FeVO4 (iron orthovanadate) (P-421m, #113); r²SCAN+U; E_f -1.99 eV/atom [observed: FeVO4 (P-1): formation enthalpy -277.72 kcal/mol (298 K)]
CaSmNiFeO6 (Pc); r²SCAN+U; mean atomic volume 10.9 Å³ per atom
Hf2Si (dihafnium silicide) (Fddd, #70), (133)-oriented surface; r2SCAN; E_surf 2.27 J/m²
MgZn2GaN3 (R3m, #160); r2SCAN; magnetic moment per atom 0.00 μ_B/atom